Formula & Symmetry & Functional & Result \\
\hline
SrPt3Sn2 & P6/mmm & r²SCAN & Pt 5d orbital occupancy per atom 9.1; mean energy of the filled platinum 5d states measured from the Fermi level -3.54 eV; Sn 5s orbital occupancy per atom 1.4; mean energy of the filled tin 5s states measured from the Fermi level -8.45 eV; Sn 5p orbital occupancy per atom 2.9; mean energy of the filled tin 5p states measured from the Fermi level -4.15 eV \\
Ag2CuZnF6 & P21/c & r²SCAN+U & Ag 4d orbital occupancy per atom 10; occupied Ag 4d band center relative to the valence band maximum -0.53 eV; Cu 3d orbital occupancy per atom 9.1; occupied Cu 3d band center relative to the valence band maximum -3.57 eV; Zn 3d orbital occupancy per atom 9.9; occupied Zn 3d band center relative to the valence band maximum -4.03 eV \\
PdCa4 & I41/amd, No. 141 & r²SCAN & Pd 4d orbital occupancy per atom 9.7; mean energy of the filled palladium 4d states measured from the Fermi level -3.21 eV \\
C18H26CuN4O4 & P-1 & r²SCAN+rVV10 & N 2p orbital occupancy per atom 3.3; occupied N 2p band center relative to the valence band maximum -5.14 eV; H 1s orbital occupancy per atom 0.7; occupied H 1s band center relative to the valence band maximum -5.93 eV; Cu 3d orbital occupancy per atom 9.3; occupied Cu 3d band center relative to the valence band maximum -2.20 eV \\
AgCo3La3 & P63/m, No. 176 & r²SCAN & Ag 4d orbital occupancy per atom 9.8; mean energy of the filled silver 4d states measured from the Fermi level -5.04 eV \\
NpBiK2S4 & P2/m, No. 10 & r²SCAN+rVV10 & Np 5f orbital occupancy per atom 4.2; occupied Np 5f band center relative to the valence band maximum -0.39 eV; S 3p orbital occupancy per atom 4.8; occupied S 3p band center relative to the valence band maximum -3.08 eV \\
AlMo2Si3 & P1, No. 1 & r²SCAN & Mo 4d orbital occupancy per atom 5.7; mean energy of the filled molybdenum 4d states measured from the Fermi level -2.69 eV; Al 3p orbital occupancy per atom 2.1; mean energy of the filled aluminum 3p states measured from the Fermi level -4.44 eV; Si 3p orbital occupancy per atom 2.6; mean energy of the filled silicon 3p states measured from the Fermi level -4.40 eV \\
NaBa2AmO6 & Fm-3m & r²SCAN & O 2p orbital occupancy per atom 4.8; occupied O 2p band center relative to the valence band maximum -2.52 eV \\